First-principles data

At the r2SCAN level, monoclinic In2Al4AsPSb4 (Cm) shows an E_f of -0.3 eV atom⁻¹.
According to MACE-MPA-0 (machine-learned potential), Mn substituting for Ta in TaPtZn2 (P4mm) (1 in 8) has a substitution energy E_sub of 0.5 eV.
According to r2SCAN, a neutral fluorine interstitial in cubic Rb2OsF6 (Fm-3m) (relative to the pure elements, supercell of 36 atoms) (remark: doubtful: the cells may differ in a second way, such as a distortion that only some of them made, so their differences needn't come from the stated change) has a formation energy of -2.5 eV.
At the r²SCAN+rVV10 level, the (110) tetragonal Hf5Co4Pd surface (P4/mmm) (d_slab = 8.8 Å) shows a magnetic moment of 0.3 μB/atom.
According to r2SCAN, cubic Y2MnSe4 (Fd-3m) has a lattice parameter a of 11.58 Å.
According to HSE12s, the (110) tetragonal MoNiCu2 surface (P4mm) (d_slab = 9.1 Å) has a work function of 4.2 eV.
According to optB88-vdW, La4PoTe3 (Pm-3m) has a DOS near E_F (about ±0.4 eV) of 0.791 states/eV per atom.
According to PBEsol, the (110) orthorhombic Cd2HgSSe2 surface (Cmc21) (d_slab = 12.8 Å) has an electron affinity (EA) of 4.6 eV.